Within BLYP+U, trigonal Be3HgS3Se (space group P3m1) is found to have an electron effective mass of 0.29 m_e.
Within r2SCAN+D3(BJ), rhombohedral Zr3SeS5 (space group R3) (+0.5% biaxial strain in the (0001) plane) is found to have a volume of 23 Å³/atom.
tetragonal Ag5InF8 (space group I-4) was studied in DFT (PBEsol), where its calculated band gap equals 0.0 eV.
tetragonal KAlTe2 (space group I4/mcm) was studied in BEEF-vdW, where its calculated band gap equals 1.8 eV.
Within r2SCAN-L, orthorhombic Ba4BiAsO8 (space group Cmmm) (+1.5% uniaxial strain along [100], other dimensions held) is found to have a calculated smallest direct gap of 1.889 eV.
Within r2SCAN+D3(BJ), trigonal Hf3PtSe8 (space group P-3m1) (+1.6% biaxial strain in the (0001) plane) is found to have a lowest optical phonon at the zone centre (negative if imaginary) of 15.14 cm⁻¹.
Ag4Se3 (space group I41/amd) was studied in DFT (PBEsol), where its formation energy equals 0.1 eV/atom.
cubic Pb2AlTaO6 (space group Fm-3m) was studied in DFT-LDA, where its bulk modulus equals 203 GPa.